r2SCAN meta-GGA predicts that cubic NbCr [Pm3̄m, #221] has an intensity reflection coefficient at 450 nm of 59 %, an intensity reflection coefficient at 550 nm of 58 %, an intensity reflection coefficient at 633 nm of 56 % and an intensity reflection coefficient at 650 nm of 56 %.
r2SCAN meta-GGA gives TbFe4P12 [Im-3] an intensity reflection coefficient at 450 nm of 45 %, an intensity reflection coefficient at 550 nm of 47 %, an intensity reflection coefficient at 633 nm of 48 % and an intensity reflection coefficient at 650 nm of 48 %.
r2SCAN meta-GGA gives LuScO2 [R-3m] an intensity reflection coefficient at 450 nm of 42 %, an intensity reflection coefficient at 550 nm of 52 %, an intensity reflection coefficient at 633 nm of 46 % and an intensity reflection coefficient at 650 nm of 45 %.
r2SCAN meta-GGA predicts that MgInAl [C2/m] has an intensity reflection coefficient at 450 nm of 89 %, an intensity reflection coefficient at 550 nm of 89 %, an intensity reflection coefficient at 633 nm of 88 % and an intensity reflection coefficient at 650 nm of 88 %.